First-principles data

missing O atom with S added, near the boundary of amorphous HfO$_{2}$ on amorphous SiO$_{2}$ (0.3 Å into the amorphous HfO2 from interface 1) was studied in r²SCAN (remark: one site in one model; a metastable level in HSE06; the glass itself may hold the carrier; includes a wider rearrangement of the stack; an unsure charge correction; the same calculation in HSE06 missed its lab check), where its thermodynamic charge-state transition energy (+3/+2) measured from the valence band top of amorphous HfO$_{2}$ equals 0.56 eV.
O interstitial near the amorphous HfO$_{2}$/amorphous Al$_{2}$O$_{3}$ interface (5.1 Å into the amorphous Al2O3 from interface 2, bonded to 2 O at charge +2, bonded to 3 Al at charge -2) was studied in r²SCAN (remark: one site in one model; one charge is only metastable; the glass itself may hold the carrier; the defect moves or rebonds away from this site; its depth differs with its charge; the same calculation in HSE06 missed its lab check), where its thermodynamic charge-state transition energy (+2/0) measured from the valence band top of amorphous HfO$_{2}$ equals -0.05 eV and its thermodynamic charge-state transition energy (+1/0) measured from the valence band top of amorphous HfO$_{2}$ equals -0.26 eV.
Within HSE06, a Ge vacancy near the HfO$_{2}$/Ge(001) interface (4.7 Å into the Ge from interface 1, the upper (001) face of Ge against HfO2, at a site bonded to 4 Ge) (remark: one site in one model; one charge is only metastable; not converged with the cell's size; this method missed its lab check) is found to have a thermodynamic charge-state transition energy (-3/-4) measured from the valence band top of amorphous HfO$_{2}$ of 2.85 eV and a separation between the amorphous HfO$_{2}$ conduction-band edge and the -3/-4 trap level, E$_{C}$ − E$_{t}$ of 2.70 eV.